First-principles data

Q: What does DFT (r2SCAN) give for a (110) slab of Hf3V2Ga6 (space group #59)?
A: The surface energy is 1.84 J m-2.

Task: estimate the r²SCAN+U result for Fe2O2(TeO3) (space group #14).
Answer: shear elastic modulus 58 GPa and tensile modulus 146 GPa

Experiment gives CrPt (CuAuI type, P4/mmm) an ordered moment of 2.24 μB (for Cr, 300 K, atomically ordered).
Task: estimate the DFT (r2SCAN) result for L10 CrPt (space group P4/mmm).
Answer: maximum magnetic moment on an individual atom 3.06 Bohr magnetons, μ_0M 0.00 T, abs(P(E_F)) 0.00 % and ferromagnetic stabilization energy relative to the lowest competing magnetic order -429 meV per magnetic atom

Q: What does DFT (r2SCAN) give for LuCoGe (space group #62)?
A: The magnetization M is 0.00 μB per atom.

Task: estimate the r²SCAN+DMFT at 600 K, paramagnetic result for Cu2VO5 (space group Pnnm).
Answer: maximum DMFT instantaneous local moment √⟨m_z²⟩ 0.92 Bohr magnetons

Q: What does r²SCAN+rVV10 give for SrC4H4O6·H2O (space group #4)?
A: The shear elastic modulus is 18 GPa and the tensile modulus is 45 GPa.

Task: estimate the DFT (r2SCAN) result for Lu2FeAl3 (space group #166).
Answer: volumetric mass density 7.37 g/cm³, energy above the lowest-energy combination of other phases 12 meV atom⁻¹, cohesive energy (E_coh) 4.45 eV/atom and Fermi-level density of states 0.69 per eV per atom

Q: What does r²SCAN, quasi-harmonic to first order give for TiVGaC (space group #164)?
A: The r²SCAN linear thermal expansion coefficient α_c at room temperature is 5.7 10⁻⁶/K.